Calculations on the bound B–vacancy pair, with the vacancy on the Al site, in hexagonal AlTi₂N (#194) (6 Al and 6 Ti around the boron atom) with PBEsol on rescaled r2SCAN geometries (remark: not checked against measurements) yield a binding energy of interstitial B to the vacancy (positive if they attract, without zero-point energy) of 1.96 eV and a binding energy of interstitial B to the vacancy (positive if they attract, with zero-point energy from r2SCAN) of 2.01 eV.